At the HISS level, W3Mo2S5Se5 (No. 8) shows a computed band gap E_g of 1.6 eV.
At the GGA-PBEsol level, the (100) face of Zr5NbC5 (No. 12) (film thickness 9.8 Å) shows a computed band gap E_g of 0.0 eV.
According to HSE, the (100) face of Zr2AuGe2 (No. 127) (film thickness 10.2 Å) has a computed band gap E_g of 0.0 eV.
At the HISS level, the (010) face of Cd3Se2Te (No. 9) (film thickness 3.8 Å) shows a computed band gap E_g of 2.9 eV.
According to r2SCAN+D3(BJ), a free-standing 2D crystal of BiSbTe3 has a computed band gap E_g of 1.0 eV.
According to PBEsol+D4+SOC, the (100) face of CsSrCl3 (cesium strontium chloride) (No. 127) (film thickness 3.9 Å) has a computed band gap E_g of 4.3 eV.
According to HSE, the (110) face of Pd3AuZn4 (No. 123) (film thickness 4.1 Å) has a computed band gap E_g of 0.0 eV.
At the HSEsol level, ThCuPO (No. 129) shows a computed band gap E_g of 0.0 eV.
According to HSEsol, the (11-20) face of TiWN2 (No. 156) (film thickness 4.6 Å) (remark: doubtful) has a computed band gap E_g of 0.2 eV.
At the HSE level, the (110) surface of Fr2Se (Fm-3m) (14.9 Å film) shows a computed band gap E_g of 1.8 eV.
At the HSE12 level, a film, in (100) orientation, of BaMg2Ge2 (thickness ≈ 9 Å) shows a computed band gap E_g of 0.0 eV.
According to HSE, the (11-20) surface of BeHgZn2S4 (R3m) (9.4 Å film) has a computed band gap E_g of 2.7 eV.
At the r2SCAN+rVV10 level, a sheet of Hf2TiS5Se (Cm) (2 layers) shows a computed band gap E_g of 0.7 eV.
At the HISS level, the (010) face of Ti2NbC (No. 12) (film thickness 10.6 Å) shows a computed band gap E_g of 0.0 eV.
At the HSE03+SOC level, the (110) face of NbSeI (No. 216) (film thickness 9.4 Å) shows a computed band gap E_g of 0.2 eV.
At the HSE12s level, the (110) face of Ta3NbC (No. 12) (film thickness 9.4 Å) shows a computed band gap E_g of 0.0 eV.
According to HSEsol, the (001) face of K5AuI4 (No. 139) (film thickness 17.3 Å) has a computed band gap E_g of 3.4 eV.
At the HSE level, the (010) surface of TlI3 (Pnma) (6.2 Å film) shows a computed band gap E_g of 2.8 eV.
According to HSE, the (100) face of RuNi4Al5 (No. 12) (film thickness 17.8 Å) has a computed band gap E_g of 0.0 eV.
At the HSE level, LaScZn8Ga4 (No. 12) shows a computed band gap E_g of 0.0 eV.
According to HSE, the (110) surface of NiSe2 (I41/amd) (9.7 Å film) has a computed band gap E_g of 0.0 eV.
At the HSEsol level, Fe6CoPt2Ni (No. 99) shows a computed band gap E_g of 0.0 eV.
At the GGA-PBEsol level, the (11-20) face of CaMg5P4 (No. 164) (film thickness 6.3 Å) shows a computed band gap E_g of 1.0 eV.
According to HISS+SOC, a free-standing 2D crystal of Li2TeCl6 (No. 162) (1 monolayer) has a computed band gap E_g of 3.9 eV.